Simulation summary

[PBE0-D3(BJ)] gas-phase reaction PH2F → PH + HF (remark: not checked against measurements): reaction enthalpy at 298 K = 212.9 kJ/mol, reaction entropy at 298 K and 1 bar = 126 J/(mol K)